DFT results

r2SCAN meta-GGA gives Na₂GeOS₂ (space group #36) an energy separation ΔE to the next valence band of 0.25 eV.
r2SCAN meta-GGA predicts that Mg₃PtAu (space group #69) has an optical dielectric constant (real part, 633 nm) of -13 and an imaginary part of the dielectric function at 633 nm of 13.